* (0001)-oriented α-quartz SiO<sub>2</sub> with 2 Cl in place of each of 4.9 O atoms per nm² of its originally bare, siloxane-bridged surface, removal of one surface atom as SiCl4(g), 1.44 nm² cell: RPBE//r2SCAN+rVV10 (remark: not checked against measurements; a rebuilt layer, which a real surface needn't reach; an upper bound) lowest removal energy found among the sites, with any ligands supplied by the surface 0.15 eV
* bare iridium (111) substrate, band of the up-and-down vibration of H bonded to three Ir (mixed with the in-plane vibration of H bonded to three Ir; 2 modes per cell) at the reacting site after the step SiH3* → SiH2* + H* (earlier: SiH4 dissociates at its bond to H), 1.0 nm² cell: PBEsol (remark: such values missed their lab check in r2SCAN+rVV10; one H had left the Si atom beforehand, which the equation doesn't show; the product may have lower forms) intensity-weighted mean harmonic frequency 1333 cm-1
* hydroxylated α-Al2O3(0001), with 15.3 bridging OH per nm², band of the bend of OH bonded to two Al (the 3rd highest in wavenumber of 3 such; one mode per cell) at the reacting site after the step O-H* + O-Hf(OH)3* → (O)2Hf(OH)2* + H2O (earlier: HfCl4 binds at O-H and loses Cl as HCl, then H2O replaces the grafted group's Cl with OH, releasing HCl (three times)), 1.4 nm² cell: PBEsol (remark: not checked against measurements; the product may have lower forms; less sure, as it couples to atoms that were held) IR intensity per cell with the field normal to the surface 6.0 km/mol
* solid-to-gas transition of ZnBr<sub>2</sub>, framework structure, space group I41/acd, 16 formula units per primitive cell: r2SCAN-D4//rev-vdW-DF2 (remark: the same calculation in rev-vdW-DF2 missed its lab check on differences between like compounds) magnitude of the static lattice energy (vibrations neglected) 140.0 kJ mol⁻¹, Δ<sub>sub</sub>H at 298 K 136.5 kJ mol⁻¹, D4 dispersion correction to the static sublimation energy 24.0 kJ mol⁻¹
* beta-silicon nitride, phosphorus–titanium complex (P<sub>Si</sub>–Ti<sub>Si</sub>), charge -2, spin 1/2, about C1 symmetry, nucleus: Si with 4 N at 1.69 to 1.76 Å, 3.02 Å from the atom with the most spin: HSE06 (remark: the isotropic part lacks core polarization) ²⁹Si isotropic hyperfine coupling constant -15.8 MHz, axial component b of the ²⁹Si hyperfine tensor (A∥ = a + 2b) -0.72 MHz
* a-In-Zn-O (cation ratio In:Zn = 1:5), Zn atom (bonded to 3 O and 1 H; to 4 O without the defect; 1.81 Å from the defect) at an O vacancy holding one H (charge -1; as H on metal; the missing O was bonded to 2 In and 2 Zn; nearest metals Zn at 1.8 Å, Zn at 2.0 Å, In at 2.3 Å, In at 2.7 Å and Zn at 3.4 Å): r²SCAN (remark: such values missed their lab check; a learned potential made the glass; it may ionize in a larger cell; metals trap two of the electrons, and in HSE06 such forms are almost never as stable as charge +1) ⁶⁷Zn NMR quadrupolar coupling parameter C_Q 23.7 MHz, EFG asymmetry parameter η 0.27
* wurtzite aluminum nitride, boron–calcium complex (B<sub>Al</sub>–Ca<sub>Al</sub>), charge +1, spin 1, about C1 symmetry, nucleus: Al with 4 N at 1.86 to 1.91 Å, 4.52 Å from the atom with the most spin: DD-PBE0 on HSE06 geometries aluminum-27 nuclear quadrupole coupling eQV_zz/h 6.74 MHz, atomic spin population (Voronoi partitioning) -0.004 electrons
* Ge(100)(2×1) with 0.5 ML OH and 0.5 ML H paired on each dimer, with OH confined to one side of the row, C atom (in C5H2F6O2; bonded to H and 2 C) of reacted hexafluoroacetylacetone (enol) (turned into C5H3F6O3 (with OH from the slab, on Ge)), coverage 0.78 per nm²: HSE06 ΔSCF on r2SCAN+rVV10 geometries (remark: its lab check passed, but had no case like this; other products may be lower) binding energy E<sub>b</sub> of the carbon 1s level with respect to the vacuum level of the surface without adsorbates (calibrated to one measured line) 289.58 eV
* monoclinic hafnium oxide in P2<sub>1</sub>/c, #14, hydrogen–oxygen complex (H<sub>i</sub>–O<sub>i</sub>), net spin 1 μB at charge -2 and 0 μB at charge -3, in a metastable form at charge -2: HISS (remark: one charge is never the lowest (negative U); the pair isn't bound at some charges) ΔQ (-2/-3) 3.04 amu^½ Å, ΔR<sub>max</sub> between charge states -2 and -3 0.39 Å
* Na-doped polar orthorhombic Hf<sub>0.5</sub>Zr<sub>0.5</sub>O<sub>2</sub> (Pca2₁) with Na on 6.25% of cation sites and charge-compensating vacancies on 4.69% of O sites, stress-free, one quasi-random Hf15Zr15Na2O61 cell, single domain, axis 1 the long one and 3 along the polarization as counted from fluorite: PBEsol (remark: not checked against measurements) d<sub>33</sub> -1.3 pm/V, d<sub>31</sub> 4.4 pm/V, d<sub>32</sub> -5.2 pm/V, d<sub>15</sub> 3.0 pm/V, d<sub>24</sub> 11.8 pm/V, effective piezoelectric coefficient d33,f of a clamped film along c -1.82 pm/V
* reaction AlH2(iPr-amd)* → AlH(iPr-amd)* + H* on Al/Cu-terminated η2-CuAl(001) (axes b < c < a), iPr-amd: N,N'-diisopropylacetamidinate: harmonic transition-state theory on RPBE//rev-vdW-DF2 log10(k<sub>1</sub>/s⁻¹), forward step, T = 200 °C 4.4, log10(k<sub>1</sub>/s⁻¹), forward step, T = 300 °C 6.0, log10(k<sub>1</sub>/s⁻¹), forward step, T = 400 °C 7.2, 300 °C reverse rate constant per site at unit coverages, log10(k/s⁻¹) 9.7, log10 of the reactive sticking coefficient at 300 °C -10.0
* clean MgO(100), surface Mg atom (bonded to 5 O, and to F of the adsorbate; 0.1 Å above the adsorbate-free surface's top heavy atom; one of 4 alike) beside the adsorbed product of the step WF6 → WF5* + F*, coverage 0.71 per nm²: r2SCAN ΔSCF on r2SCAN+rVV10 geometries (remark: its lab check passed, but had no case like this; the product may have lower forms) binding energy offset of the magnesium 2p3/2 photoemission peak from the substrate's own peak 0.66 eV, Mg 2p3/2 core-level shift excluding final-state screening, relative to the same line of the substrate 0.36 eV, final-state relaxation term in BE(Mg 2p3/2) − BE(substrate Mg 2p3/2) 0.30 eV